Simulation summary

formula & symmetry & functional & remark & result \\
\hline
BaSrTiTe$_4$ & No. 11 & DFT-r2SCAN & - & hole mass (harmonic mean over directions) 0.579 m_e; highest zone-centre vibration of the computed cell 317.0 cm⁻¹ \\
CsRbThPbS$_4$ & No. 10 & MS0 & - & hole mass (harmonic mean over directions) 0.675 m_e; energy of mixing from Rb2ThPbS4 and Cs2ThPbS4 in the P2/m structure -5.825 meV/atom \\
RbMgAsBr5Cl & P1 & DFT-r2SCAN & doubtful & hole mass (harmonic mean over directions) 5.969 m_e \\
W$_4$Se$_3$STe$_4$ & No. 8 & r2SCAN+D3(BJ) & - & hole mass (harmonic mean over directions) 1.146 m_e; highest zone-centre vibration of the computed cell 365.5 cm⁻¹; energy of mixing from WSeTe and WSTe in the Pm structure 2.239 meV/atom \\
Y$_4$Te$_3$SeF$_4$ & No. 8 & DFT-r2SCAN & - & hole mass (harmonic mean over directions) 0.344 m_e; highest zone-centre vibration of the computed cell 422.8 cm⁻¹; energy of mixing from YSeF and YTeF in the R-3m structure 6.327 meV/atom \\
ZrTiS4Br4 & C2 & r2SCAN+D3(BJ) & - & hole mass (harmonic mean over directions) 2.654 m_e; highest zone-centre vibration of the computed cell 575.0 cm⁻¹; energy of mixing from ZrS2Br2 and TiS2Br2 in the C2/m structure 5.372 meV/atom \\
InGaSSe & No. 31 & vdW-DF2 & doubtful: it relaxed to a cell whose proportions differ from the given one's by over 8% & hole mass (harmonic mean over directions) 0.521 m_e \\
RbHgBiCl$_6$ & No. 149 & DFT (LDA) & doubtful & hole mass (harmonic mean over directions) 5.954 m_e \\